First-principles data

Ga on Zn's site in BaZn2O3 (Cmc21) was studied in a hydrogen-like model (on r2SCAN's band mass) (remark: a hydrogen-like estimate), where its donor ionization energy equals 0.03 eV and its min(ET − EV, EC − ET) for the deepest defect level equals 0.03 eV.